formula & space group & functional & result \\
\hline
Ce$_3$AlC & Pm$\bar{3}$m & DFT (r2SCAN) & nearest-neighbour Ce–C distance 2.49 angstrom; nearest-neighbour Ce–Al distance 3.53 angstrom \\
C$_{14}$H$_{10}$BrN$_3$ & Cc & r2SCAN+rVV10 & nearest-neighbour H–N distance 1.02 angstrom; nearest-neighbour C–H distance 1.08 angstrom; nearest-neighbour C–N distance 1.16 angstrom; C–C nearest-neighbor distance 1.37 angstrom; nearest-neighbour C–Br distance 1.91 angstrom \\
Cs$_2$GeH$_4$ & P2$_1$/m & r2SCAN+rVV10 & nearest-neighbour Ge–H distance 1.59 angstrom; nearest-neighbour Cs–H distance 2.81 angstrom \\
Tl$_2$ZnNp$_3$O$_{12}$ & C2/m & DFT (r2SCAN) & nearest-neighbour Np–O distance 1.84 angstrom; nearest-neighbour Zn–O distance 2.04 angstrom; nearest-neighbour Tl–O distance 2.65 angstrom \\
Ag$_9$In$_2$Bi & P4/mmm & DFT (r2SCAN) & nearest-neighbour Ag–In distance 2.94 angstrom; Ag–Ag nearest-neighbor distance 2.96 angstrom; nearest-neighbour Ag–Bi distance 2.98 angstrom \\
Bi$_2$ZnO$_4$ & C2/m & DFT (r2SCAN) & nearest-neighbour Zn–O distance 1.99 angstrom; nearest-neighbour Bi–O distance 2.14 angstrom \\
LaAu$_{11}$Ga & C2/m & DFT (r2SCAN) & nearest-neighbour Au–Ga distance 2.56 angstrom; Au–Au nearest-neighbor distance 2.75 angstrom; nearest-neighbour La–Au distance 3.34 angstrom \\
Cd$_3$Ga$_2$Te$_6$ & C2 & r2SCAN+rVV10 & nearest-neighbour Ga–Te distance 2.60 angstrom; nearest-neighbour Cd–Te distance 2.79 angstrom \\
Pd$_6$GeBi$_2$ & Immm & DFT (r2SCAN) & nearest-neighbour Pd–Ge distance 2.46 angstrom; nearest-neighbour Pd–Bi distance 2.75 angstrom \\
Nd$_4$Cu$_2$O$_7$ & C2/m & DFT (r2SCAN) & nearest-neighbour Cu–O distance 1.81 angstrom; nearest-neighbour Nd–O distance 2.31 angstrom \\
Tl$_2$Pb$_3$I$_8$ & C2/m & r2SCAN+rVV10 & nearest-neighbour Pb–I distance 3.14 angstrom; nearest-neighbour Tl–I distance 3.46 angstrom \\
Ti6Pd5Ge & Cmmm & DFT (r2SCAN) & nearest-neighbour Ti–Ge distance 2.77 angstrom; nearest-neighbour Ti–Pd distance 2.77 angstrom \\
Cu$_3$SiS$_4$ & I$\bar{4}$2m & DFT (r2SCAN) & nearest-neighbour Si–S distance 2.15 angstrom; nearest-neighbour Cu–S distance 2.27 angstrom \\
La4SbSe3 & Cmmm & r2SCAN+rVV10 & nearest-neighbour La–Se distance 3.04 angstrom; nearest-neighbour La–Sb distance 3.16 angstrom \\
Cs2Li2FeO4 & P-1 & r2SCAN+U & nearest-neighbour Fe–O distance 1.75 angstrom; nearest-neighbour Li–O distance 1.93 angstrom; nearest-neighbour Cs–O distance 2.87 angstrom \\
C5H3ClN2O2 & P21/c & r2SCAN+rVV10 & nearest-neighbour C–H distance 1.08 angstrom; nearest-neighbour O–N distance 1.22 angstrom; nearest-neighbour C–N distance 1.32 angstrom; C–C nearest-neighbor distance 1.38 angstrom; nearest-neighbour C–Cl distance 1.73 angstrom \\
francisite (BiCu$_3$O$_2$(SeO$_3$)$_2$Cl) & - & r2SCAN+rVV10 & nearest-neighbour Se–O distance 1.69 angstrom; nearest-neighbour Cu–O distance 1.92 angstrom; nearest-neighbour Bi–O distance 2.27 angstrom; nearest-neighbour Cu–Cl distance 3.06 angstrom \\
AcCrPoO6 & P-31c & DFT (r2SCAN) & nearest-neighbour Cr–O distance 1.96 angstrom; nearest-neighbour Po–O distance 2.08 angstrom; nearest-neighbour Ac–O distance 2.54 angstrom \\
F$_{6}$K$_{2}$RbV & P2$_{1}$/c & r2SCAN+U & nearest-neighbour V–F distance 1.95 angstrom; nearest-neighbour K–F distance 2.62 angstrom; nearest-neighbour Rb–F distance 2.67 angstrom \\
Cs$_3$CuCd$_2$Cl$_9$ & C2/m & r2SCAN+U+rVV10 & nearest-neighbour Cu–Cl distance 2.34 angstrom; nearest-neighbour Cd–Cl distance 2.52 angstrom; nearest-neighbour Cs–Cl distance 3.46 angstrom \\
Mn$_3$In$_2$F$_8$ & C2/m & r2SCAN+U+rVV10 & nearest-neighbour Mn–F distance 2.10 angstrom; nearest-neighbour In–F distance 2.38 angstrom \\
CuAg$_6$Au$_5$ & Immm & DFT (r2SCAN) & nearest-neighbour Cu–Au distance 2.80 angstrom; nearest-neighbour Ag–Au distance 2.81 angstrom; Ag–Ag nearest-neighbor distance 2.85 angstrom; Au–Au nearest-neighbor distance 2.88 angstrom \\
C14H16CdN2O6 & P21/c & r2SCAN+rVV10 & nearest-neighbour H–O distance 0.97 angstrom; nearest-neighbour H–C distance 1.08 angstrom; nearest-neighbour C–O distance 1.26 angstrom; nearest-neighbour N–C distance 1.33 angstrom; C–C nearest-neighbor distance 1.39 angstrom; nearest-neighbour Cd–O distance 2.29 angstrom \\
TaNb$_3$V$_4$O$_{20}$ & Pm & DFT (r2SCAN) & nearest-neighbour V–O distance 1.68 angstrom; nearest-neighbour Nb–O distance 1.89 angstrom; nearest-neighbour Ta–O distance 1.92 angstrom \\
Li$_2$Ga$_3$VO$_8$ & P1 & DFT (r2SCAN) & nearest-neighbour V–O distance 1.71 angstrom; nearest-neighbour Ga–O distance 1.78 angstrom; nearest-neighbour Li–O distance 1.89 angstrom \\
Na$_2$CdSiO$_4$ & I$\bar{4}$ & DFT (r2SCAN) & nearest-neighbour Si–O distance 1.64 angstrom; nearest-neighbour Cd–O distance 2.17 angstrom; nearest-neighbour Na–O distance 2.25 angstrom \\
LaZnZr$_2$N$_4$ & Cmcm & DFT (r2SCAN) & nearest-neighbour Zn–N distance 1.97 angstrom; nearest-neighbour Zr–N distance 2.10 angstrom; nearest-neighbour La–N distance 2.53 angstrom \\
La4Ni3Ag & Pmm2 & DFT (r2SCAN) & nearest-neighbour La–Ni distance 2.72 angstrom; Ni–Ni nearest-neighbor distance 2.73 angstrom; nearest-neighbour Ni–Ag distance 2.81 angstrom \\
C$_{12}$H$_{10}$Br$_2$FeN$_2$O$_6$ & P2$_1$/c & r2SCAN+rVV10 & nearest-neighbour H–O distance 0.98 angstrom; nearest-neighbour H–C distance 1.08 angstrom; nearest-neighbour C–O distance 1.26 angstrom; nearest-neighbour N–C distance 1.34 angstrom; C–C nearest-neighbor distance 1.38 angstrom; nearest-neighbour C–Br distance 1.89 angstrom \\
Ir5BeGa4 & P4/mmm & DFT (r2SCAN) & nearest-neighbour Ir–Be distance 2.51 angstrom; nearest-neighbour Ir–Ga distance 2.56 angstrom \\
LaCuTa$_2$O$_7$Cl & P4/mmm & r2SCAN+U & nearest-neighbour Ta–O distance 1.78 angstrom; nearest-neighbour Cu–O distance 1.84 angstrom; nearest-neighbour La–O distance 2.66 angstrom; nearest-neighbour Cu–Cl distance 2.73 angstrom \\
BaMg3Sn3 & P21/m & DFT (r2SCAN) & nearest-neighbour Mg–Sn distance 2.83 angstrom; nearest-neighbour Ba–Sn distance 3.57 angstrom \\